Calculated properties

Task: estimate the LDA result for TlHI2 (C2/c).
Answer: lowest optical phonon at the zone centre (negative if imaginary) 11.39 cm⁻¹

Task: estimate the PBEsol result for tetragonal Ag1 Sc4 Zr1 (P4/mmm, no. 123).
Answer: lowest optical phonon at the zone centre (negative if imaginary) 63.05 cm⁻¹, resistivity from phonons at 300 K (in the basal plane) 67.26 μΩ cm, resistivity from phonons at 300 K (along c) 125.1 μΩ cm, electron-phonon coupling constant λ 0.628 and electrons' mean free path at 300 K 2.089 nm

Task: estimate the RPA@r2SCAN result for Sc2SiSe (P4/mmm).
Answer: formation energy -1.23 eV per atom

Task: estimate the LDA result for I (P2/c) (+1% biaxial strain in the (001) plane).
Answer: lowest optical phonon at the zone centre (negative if imaginary) 38.46 cm⁻¹